Calculated properties

When the (100) facet of MoTa₃W₂ (P2/m, No. 10) (8.4 Å film) is calculated with DFT-HSE06 (remark: doubtful: it includes the strain energy of another functional's geometry), the γ_surf is 3.52 J m-2.